Calculations on RbHgFe₂Cl₈ in C2/m with r2SCAN+U+rVV10 yield a main component Vzz of the EFG tensor at Hg of -8.36 ×10²¹ V/m² and an EFG asymmetry parameter η at the Hg site of 0.62.
Calculations on MoPd2Au in R3m with DFT (r2SCAN) yield a main component Vzz of the EFG tensor at Mo of -0.91 ×10²¹ V/m², a magnitude of the Mo quadrupole coupling constant of 0.484 MHz, a maximum molybdenum nuclear quadrupole resonance (NQR) frequency of 0.145 MHz, a main component Vzz of the EFG tensor at Au of 10.9 ×10²¹ V/m² and an EFG asymmetry parameter η at the Au site of 0.00.
Calculations on Au2PtAl in P4mm with DFT (r2SCAN) yield a main component Vzz of the EFG tensor at Pt of 7.09 ×10²¹ V/m², an EFG asymmetry parameter η at the Pt site of 0.00 and a magnitude of the Al quadrupole coupling constant of 0.234 MHz.
Calculations on La₂PdPtGe₄ in Amm2 with DFT (r2SCAN) yield a main component Vzz of the EFG tensor at Pt of -5.16 ×10²¹ V/m² and an EFG asymmetry parameter η at the Pt site of 0.41.
Calculations on FePt₄CuGa₂ in P4/mmm with DFT (r2SCAN) yield a main component Vzz of the EFG tensor at Pt of -12.6 ×10²¹ V/m² and an EFG asymmetry parameter η at the Pt site of 0.30.
Calculations on Rb₄AuH₂F in P2/m with r2SCAN+rVV10 yield a main component Vzz of the EFG tensor at Au of 4.35 ×10²¹ V/m², an EFG asymmetry parameter η at the Au site of 0.31, a magnitude of the Au quadrupole coupling constant of 57.6 MHz and a maximum gold nuclear quadrupole resonance (NQR) frequency of 29.2 MHz.
Calculations on Y₂Pd₃Au₂ in C2/m with DFT (r2SCAN) yield a main component Vzz of the EFG tensor at Au of -9.75 ×10²¹ V/m², an EFG asymmetry parameter η at the Au site of 0.48, a magnitude of the Au quadrupole coupling constant of 129 MHz and a maximum gold nuclear quadrupole resonance (NQR) frequency of 66.9 MHz.
With DFT (r2SCAN), we obtain for NiAuSb2 in P-3m1 a main component Vzz of the EFG tensor at Au of -16.0 ×10²¹ V/m² and an EFG asymmetry parameter η at the Au site of 0.00.
Calculations on C15 CaIr₂ in Fd-3m with DFT (r2SCAN) yield a main component Vzz of the EFG tensor at Ir of -17.7 ×10²¹ V/m², an EFG asymmetry parameter η at the Ir site of 0.00, a magnitude of the Ir quadrupole coupling constant of 350 MHz and a maximum iridium nuclear quadrupole resonance (NQR) frequency of 175 MHz.
Calculations on Ca₂AuGe₃ in Fmmm with DFT (r2SCAN) yield a main component Vzz of the EFG tensor at Au of 26.7 ×10²¹ V/m², an EFG asymmetry parameter η at the Au site of 0.02, a magnitude of the Au quadrupole coupling constant of 353 MHz and a maximum gold nuclear quadrupole resonance (NQR) frequency of 177 MHz.
Calculations on PtAuInTe₃ in Cmcm with r2SCAN+rVV10 yield a main component Vzz of the EFG tensor at Pt of 9.69 ×10²¹ V/m², an EFG asymmetry parameter η at the Pt site of 0.88, a main component Vzz of the EFG tensor at Au of -14.8 ×10²¹ V/m², an EFG asymmetry parameter η at the Au site of 0.12, a magnitude of the Au quadrupole coupling constant of 196 MHz and a maximum gold nuclear quadrupole resonance (NQR) frequency of 98.4 MHz.
Calculations on SrMgPtZn₂ in Imm2 with DFT (r2SCAN) yield a main component Vzz of the EFG tensor at Pt of -14.8 ×10²¹ V/m² and an EFG asymmetry parameter η at the Pt site of 0.82.